{"formula": "t-Hf0.5Zr0.5O2 (101) slab in vacuum (P42/nmc, 2 cation layers)", "case": "indexed with a = 3.6 Å, b = 3.6 Å, c = 5.2 Å, alternating Hf/Zr layers, no adsorbates", "xc": "r2SCAN+rVV10", "remark": "not checked against measurements", "σ_surf along the 7.16 Å cell vector (tension-positive convention) [N/m]": 5.78, "surface stress f_⊥ (perpendicular to the 7.16 Å cell edge, positive for tension) [N/m]": 5.34, "shear surface stress abs(f_12) (axis 1 along the 7.16 Å lattice vector) [N/m]": 0.01}
{"formula": "a free-standing (111) film of 4 cation layers cut from cubic P-43m HfO2", "case": "bare, held to its symmetry", "xc": "r2SCAN+rVV10", "remark": "not checked against measurements; keeps its phase only while its symmetry is held", "σ_surf along the 7.16 Å cell vector (tension-positive convention) [N/m]": 5.95, "surface stress f_⊥ (perpendicular to the 7.16 Å cell edge, positive for tension) [N/m]": 5.94, "shear surface stress abs(f_12) (axis 1 along the 7.16 Å lattice vector) [N/m]": 0.01}